{"compound": "AlSb (aluminum antimonide)", "system": "Si on the Al site, charge +1", "method": "r2SCAN meta-GGA", "on-site IFC of Si (isotropic) [eV/Å²]": 9.7}
{"compound": "zinc-blende Si0.5Ge0.5", "system": "silicon divacancy (V_Si–V_Si), an ordered alloy, net spin 1 μB at charge +1 and 0 μB at charge 0", "method": "DD-r2SCAN", "remark": "the same atoms are lower as another defect; it has rearranged away from the named sites; the spin is unsure; may be a broken-symmetry spin state; such values missed their lab check", "PL band width W(0 K) for electron capture by the +1 state [eV]": 0.08}
{"compound": "Ti at the Rh(111)/TiN(111) coincidence interface with N-terminated TiN", "system": "one solute atom per 1.00 nm², matched at 16:13 surface cells, rotated by 13.9°, TiN strained by -0.4% and -0.4%", "method": "r2SCAN meta-GGA", "remark": "this method missed its lab check; an idealized interface, with no sites tried inside the TiN; the host has moments that may be an artifact", "solute-induced change in the work of separation per solute atom in the Rice-Wang model, solute on the TiN side after fracture (negative = embrittling) [eV]": -0.03, "change in work of separation per unit area, solute on the TiN fracture surface [J m⁻²]": 0.00}
{"compound": "the gas-phase dissociation Ru(allyl)(CO)3 → Ru(CO)3 + allyl", "method": "r2SCAN-D4//ωB97X-D3(BJ)", "remark": "not checked against measurements", "bond strength (BDE, 0 K) [eV]": 2.52}
{"compound": "one Sn atom in Rh(100) (substitutional site, top surface layer)", "method": "rev-vdW-DF2", "height h of Sn above the top atoms of the bare surface [Å]": 0.41, "shift of Sn from its lattice site [Å]": 0.41, "d_min(Sn–Rh) [Å]": 2.77, "q_Bader(Sn) [e]": 0.58, "largest host-lattice atomic displacement u_max [Å]": 0.05}
{"compound": "a-In–Ga–Zn–O with cation ratio In:Ga:Zn = 2:2:1", "system": "O atom (bonded to 3 In and 1 Zn at 2.00 to 2.22 Å), defect-free, quenched sample 7", "method": "LAK on r2SCAN geometries", "remark": "such values missed their lab check; a learned potential made the glass", "NQCC C_Q for ¹⁷O [MHz]": -1.70}
{"compound": "gas-phase dissociative ionization e⁻ + SiF2(OtBu) → SiF2⁺ + OtBu + 2 e⁻", "method": "r2SCAN-D4//ωB97X-D3(BJ)", "remark": "not checked against measurements", "thermochemical reaction threshold ΔE(0 K) [eV]": 13.54}
{"compound": "a-In–Ga–Zn–O with cation ratio In:Ga:Zn = 4:1:1", "system": "O atom (bonded to 3 In and 1 Zn; 2.58 Å from the defect) at an O vacancy holding one H (charge -1; as H on metal; the missing O was bonded to 3 In and 1 Zn; nearest metals Zn at 1.6 Å, In at 2.1 Å, In at 2.2 Å, In at 3.6 Å and In at 3.7 Å)", "method": "HSE06 on r2SCAN geometries", "remark": "such values missed their lab check; a learned potential made the glass; it may ionize in a larger cell; metals trap two of the electrons, and in HSE06 such forms are almost never as stable as charge +1; includes a lasting rearrangement of the glass", "NQCC C_Q for ¹⁷O [MHz]": 3.14}